According to r2SCAN+rVV10, Bi₂Se₂S (space group R3̄m) has an energy offset between the first and second valence bands of 1.17 eV.
At the r2SCAN level, La₂Rh₃AgGe₄ (space group P4̄m2) shows a real relative permittivity (n² − k²) at 633 nm of -3.6 and an imaginary part of the dielectric constant at a wavelength of 633 nm of 11.
At the r2SCAN+rVV10 level, tin monosulfide (SnS) (space group P4/nmm) shows an effective mass of electrons in the (001) plane of 1.0 mₑ and an electron effective mass along the c axis of 0.32 mₑ. When SnS (Pnma) is measured, the electron mass is 0.45 m_e (density-of-states, approximate). When SnS (orthorhombic, Pnma) is measured, the electron mass is 0.45 m_e (density-of-states).
At the r2SCAN level, Mg4NiCu (space group P6222) shows a real relative permittivity (n² − k²) at 633 nm of -19 and an imaginary part of the dielectric constant at a wavelength of 633 nm of 21.